Compound	Case	Functional	Remark	Result
the aqueous cleavage of the B-O bond of B(OH)2-OSi(OH)3 (a cluster model of borosilicate glass) by H3PO4 with H3O⁺	3 further explicit waters, etchant at 1 mol/L, its parts already together, associative path	LC-ωPBE-D3(BJ)/SMD//B3LYP-D4	this method missed its lab check; the change with temperature is unreliable	log10 of the Eyring rate per bond in s⁻¹ (80 °C, 1 mol/L of preassociated etchant) 3.5; log10 of the Eyring rate per bond in s⁻¹ (160 °C, 1 mol/L of preassociated etchant) 3.2
aqueous Si-H hydrolysis of the SiGe model cluster Si(GeH3)F2-H by H2O	associative reaction in pure water with 3 more waters included explicitly	DLPNO-CCSD(T)/CBS//B3LYP-D4 plus ωB97M-V/SMD solvation	this method missed its lab check; the change with temperature is unreliable	log10 of the Eyring rate per bond in s⁻¹ (80 °C, in pure water) 0.3; log10 of the Eyring rate per bond in s⁻¹ (160 °C, in pure water) 1.2
the aqueous cleavage of the Si-N bond of Si(OH)3-NH2 (a cluster model of silicon nitride) by HF2⁻	3 further explicit waters, etchant at 1 mol/L, associative path	PBE0-D3(BJ)/SMD//B3LYP-D4	this method missed its lab check; the change with temperature is unreliable; ωB97M-V's Si-N barriers are far below those from measured etch rates	log10 of the Eyring rate per bond in s⁻¹ (80 °C, 1 mol/L of etchant) 6.5
aqueous cleavage of the Si-Si bond of SiH-Si across the dimer of a nine-atom cage cut from Si(100) and capped with H (a cluster model of silicon) by F⁻	3 additional explicit water molecules, 1 M etchant, associative mechanism	r2SCAN-D4/SMD//B3LYP-D4	this method missed its lab check; the change with temperature is unreliable	log10 of the Eyring rate per bond in s⁻¹ (80 °C, 1 mol/L of etchant) -0.5